Within r2SCAN, InZr₆Hf in Amm2, No. 38 (uniaxially strained by +1.6% along [001], zero transverse strain) is found to have a DOS within ~0.4 eV of E_F of 1.172 states/eV per atom, a strain energy of 3.006 meV per atom and a uniaxial tensile stress (negative in compression) of 2.525 GPa.
Fe₈V₃Mg in R3m, No. 160 (lattice parameters set to MgTa₃Fe₈ values) was studied in PBEsol (remark: doubtful), where its DOS within ~0.4 eV of E_F equals 1.143 states/eV per atom, its DOS spin polarization near E_F equals -13.35 % and its largest atomic spin magnetic moment equals 1.879 Bohr magnetons.
Within PBEsol, Al₂CuIr₂MnZr₂ in Fmm2, No. 42 (ε_biax = +2.25% in the (100) plane, all other strains zero) is found to have a DOS within ~0.4 eV of E_F of 0.567 states/eV per atom, a strain energy of 18.83 meV per atom and a mean in-plane stress (negative in compression) of 8.687 GPa.
Within AM05, PtIn₂ in I4/mcm, No. 140 (lattice parameters set to In₂Cu values) is found to have a DOS within ~0.4 eV of E_F of 0.368 states/eV per atom.